* tetragonal LaSbO4 [I4_1/a, tetragonal]: optB88-vdW computed direct band gap 2.886 eV
* hexagonal Mn-Ni-Bi compound Mn6NiBi2 [P-62m, hexagonal], -2% biaxial strain in the (10-10) plane: HSE03 computed electronic band gap 0.00 eV
* Ti3Te2Se [C2/m]: r2SCAN+D3(BJ) average volume per atom 21.2 Å^3/atom
* tetragonal Pd-Pt-Al compound Pd2Pt2Al [I4/mmm, tetragonal]: PET-OMat-S (machine-learned potential) average volume per atom 15.0 Å^3/atom
* hexagonal TiNbGaC (titanium niobium gallium carbide) [P-6m2, hexagonal]: HSE06 hybrid DFT (remark: without LO-TO splitting) highest optical phonon frequency at Γ 668 cm-1
* orthorhombic Mn3B4 (manganese boride) [Immm, orthorhombic], -2.4% biaxial strain in the (100) plane: DFT-LDA net magnetization 0.50 Bohr magnetons per atom
* monoclinic Sn2TaS2Se4 [Cm, monoclinic]: r2SCAN+D3(BJ) compression modulus 33 GPa
* W2MoSe6 [P-6m2], -0.75% biaxial strain in the (0001) plane: HSE06+D3 computed electronic band gap 1.61 eV